First-principles data

compound & system & theory & remark & mean length of the stretching bonds [Å] \\
\hline
Q³ α-cristobalite SiO$_{2}$(101) surface (4.9 SiOH nm⁻²) & band of the Si-O stretch of OH bonded to Si (mixed with the bend of OH bonded to Si; motion of the slab's own bonds; the lower in wavenumber of 2 such; 2 modes per cell) at the reacting site after the step O-Hf(C5H5)(OH)2* + H2O → O-Hf(OH)3* + CpH (earlier: HfCp(NMe2)3 binds at O-H and loses NMe2 as HNMe2, then H2O replaces the grafted group's NMe2 with OH, releasing HNMe2 (twice)), 1.6 nm² cell & DFT-PBEsol & the product may have lower forms & 1.637 \\